| compound | symmetry | case | method | remark | result |
|---|---|---|---|---|---|
| MoSSe | - | ultrathin sheet | GFN1-xTB (tight binding) | - | mean in-plane stiffness (2D Young's modulus) 76.28 N/m |
| MgSeO4 | Cmcm | (001) biaxial strain, ε = +1.5% | PBE | - | a-axis lattice constant 5.582 Å; lattice constant b 8.467 Å; lattice parameter c 6.607 Å; calculated density 3.558 g/cm3; average nearest-neighbor distance 1.734 Å; shortest bond length from Mg to its first coordination sphere 2.053 Å |
| AgAlTe2 | I-42d | +1.5% biaxial strain in the (001) plane | PBE+D3(BJ) | - | hole eff. mass (directional harmonic avg.) 0.286 m0; ΔE vs. the undeformed cell 1.735 meV per atom; average in-plane stress (tensile positive) 0.575 GPa |
| HfVS4 | P-6m2 | - | PBE+D3(BJ) | - | mean atomic volume 18.9 Å3/atom |
| WMo3S4Se4 | P3m1 | -2% biaxial strain in the (0001) plane | WC | - | calculated direct gap E_g,dir 1.178 eV |
| CSi3 | P-4m2 | under an applied pressure of 3 GPa | GFN1-xTB (tight binding) | without LO-TO splitting | maximum zone-center phonon frequency (no LO-TO splitting) 541 cm-1 |
| In2PbP2 | Cmcm | uniaxially strained by +0.8% along [100] | PET-OMat-S (machine-learned potential) | - | mean atomic volume 25.9 Å3/atom |
| TiGe2TaO6 | Fm-3m | - | AM05 | - | mean atomic volume 12.0 Å3/atom |